Simulation summary

LaB6 (Pm-3m) (at 2.5 GPa) was studied in PBEsol, where its electron-phonon coupling constant λ equals 0.202 and its electronic mean free path ℓ at room temperature equals 25.89 nm. In experiments on LaB6 (Pm-3m) at ambient pressure, the electron–phonon coupling constant is 0.33 (by McMillan's formula, from superconducting transition temperature).